formula	system	theory	remark	rise of the absorption edge (undoped host with as many electrons in rigid bands) [eV]	optical effective mass (undoped host with as many electrons in rigid bands) [m_e]	unscreened plasma energy (undoped host with as many electrons in rigid bands) [eV]
W-doped Zn2SnO4 (P4122) with 6.25% of the Sn sites substituted (7.7×10²⁰ cm⁻³)	periodic charge-neutral doping, pristine r2SCAN lattice constants, SOC not included	TASK on r²SCAN geometries	the same calculation in HSE06 missed its lab check; dopant states pin the Fermi level, so the carrier count is an estimate	0.528	0.358	1.10